{"formula": "Sr4PbO6", "sg": "R-3c", "xc": "r²SCAN shifted to the HSE06 gap", "refractive index at 589 nm (across c)": 1.99, "refractive index at 589 nm (along c)": 2.01}
{"formula": "Y4RuIn2", "sg": "C2/m", "xc": "r2SCAN meta-GGA", "volume [Å³/atom]": 27}
{"formula": "FeClF", "sg": "P42/mmc", "xc": "r²SCAN+U", "volume [Å³/atom]": 17}
{"formula": "BaY(BO3)2", "sg": "R-3", "xc": "HSE06 hybrid DFT", "sizes of the largest moments within atomic spheres (O) [μB]": 0.12}
{"formula": "C14H8AuFeN7", "sg": "C2/m", "xc": "r²SCAN+rVV10 shifted to the HSE06 gap", "onset of direct absorption at 1 per μm [eV]": 2.95, "calculated onset above band gap [eV]": 0.10, "onset of direct absorption at 10 per μm [eV]": 3.04, "direct absorption at 589 nm [per μm]": 0.00, "efficiency of an ideal solar cell 0.5 μm thick by direct absorption [%]": 5.0}
{"formula": "BaAu6Al", "sg": "P4/mmm", "xc": "r2SCAN meta-GGA", "states at the Fermi level [per eV per atom]": 0.38}
{"formula": "V2OF5", "sg": "P1", "xc": "r²SCAN+U", "mean electron mass [m_e]": 18.00}
{"formula": "ScRuRhIn", "sg": "F-43m", "xc": "r2SCAN meta-GGA", "volume [Å³/atom]": 16}
{"formula": "BaSr2MgO", "sg": "P4/mmm", "xc": "r²SCAN+rVV10", "field gradient Vzz (O) [×10²¹ V/m²]": 0.78, "field gradient's asymmetry (O)": 0.00, "quadrupole coupling size (O) [MHz]": 0.484, "highest NQR line (O) [MHz]": 0.145}
{"formula": "C4H8ClN5", "sg": "P-1", "xc": "HSE06 hybrid DFT", "calculated band gap [eV]": 4.8}
{"formula": "Rb2Y2PaS6", "sg": "C2/m", "xc": "r²SCAN+rVV10", "other spins edge below the valence band top [eV]": 2.33, "other spins edge above the conduction band bottom [eV]": 0.10}
{"formula": "C7H6ClNO", "sg": "P21/c", "xc": "HSE06 hybrid DFT", "calculated band gap [eV]": 4.0}
{"formula": "BaPt2Zn4", "sg": "P42/mnm", "xc": "r2SCAN meta-GGA", "states at Fermi level with spin-orbit coupling [per eV per atom]": 0.26}
{"formula": "C2H5N2Cl", "sg": "Cmc21", "xc": "r²SCAN+rVV10", "electron density of states mass [m_e]": 4.9, "effective density of conduction states at 300 K [per cm³]": 2.7e+20, "distance to the next conduction band [eV]": 0.00, "hole mass [m_e]": 7.4, "hole density of states mass [m_e]": 16, "effective density of valence states at 300 K [per cm³]": 1.6e+21}
{"formula": "Sr3Cu2Si2", "sg": "C2/m", "xc": "HSE06 hybrid DFT", "calculated band gap [eV]": 0.0}
{"formula": "LiMnNp2O8", "sg": "Cmmm", "xc": "r²SCAN shifted to the HSE06 gap", "refractive index at 589 nm (along a)": 2.59, "refractive index at 589 nm (along b)": 2.22, "refractive index at 589 nm (along c)": 2.52}
{"formula": "Rb4La3CeS8", "sg": "R-3m", "xc": "r²SCAN+rVV10", "electrons per atom (filled shells, Rb 4p)": 6.0, "band centre from the valence band top (filled shells, Rb 4p) [eV]": -11.73, "electrons per atom (filled shells, La 5d)": 1.7, "electrons per atom (filled shells, La 4f)": 0.2, "band centre from the valence band top (filled shells, La 4f) [eV]": -2.46, "electrons per atom (filled shells, Ce 5d)": 1.7}
{"formula": "Sr3Cr2O8", "sg": "P1", "xc": "HSE06 hybrid DFT", "sizes of the largest moments within atomic spheres (Cr) [μB]": 0.77}
{"formula": "half-Heusler NbRuSb", "sg": "F-43m", "xc": "r²SCAN shifted to the HSE06 gap", "direct absorption at 589 nm [per μm]": 0.00, "efficiency of an ideal solar cell 0.5 μm thick by direct absorption [%]": 5.3}
{"formula": "LaMgAg4Zn2", "sg": "R-3m", "xc": "r2SCAN meta-GGA", "electrons per atom (filled shells, Zn 3d)": 10, "band centre from the Fermi level (filled shells, Zn 3d) [eV]": -7.47}
{"formula": "RhPd5Zn6", "sg": "Cmmm", "xc": "r2SCAN meta-GGA", "unscreened plasma energy of free electrons [eV]": 5.96, "least unscreened plasma energy over polarisations [eV]": 5.56, "plasmonic quality −ε1/ε2 at 633 nm": 0.36, "sunlight absorbed by an opaque piece [%]": 36, "daylight through a 10 nm film [%]": 33, "width of hyperbolic range [eV]": 0.00}
{"formula": "Y6MnGa2", "sg": "P-62m", "xc": "r2SCAN meta-GGA", "mean Bader charge (Y) [e]": 1.21, "mean Bader charge (Mn) [e]": -2.72, "mean Bader charge (Ga) [e]": -2.26}
{"formula": "GeNb2O6", "sg": "R3m", "xc": "r2SCAN meta-GGA", "mean Bader basin volume (Ge) [Å³]": 20.0, "mean Bader basin volume (Nb) [Å³]": 9.2, "mean Bader basin volume (O) [Å³]": 14.0}
{"formula": "Ta2NbSb", "sg": "P42/mmc", "xc": "r2SCAN meta-GGA", "bulk modulus [GPa]": 193}